First-principles data

[TASK] O vacancy plus N close to the interface between monoclinic-phase HfO2(001) and amorphous SiO2, interface 1, 2.5 Å deep in the monoclinic HfO2 (remark: one site in one model; shallow levels aren't counted; includes a wider rearrangement of the stack): lowest-energy charge state with the Fermi level at the valence-band maximum of monoclinic HfO2 = 4 e, lowest-formation-energy charge state for EF at the conduction band edge of m-HfO2 = -1 e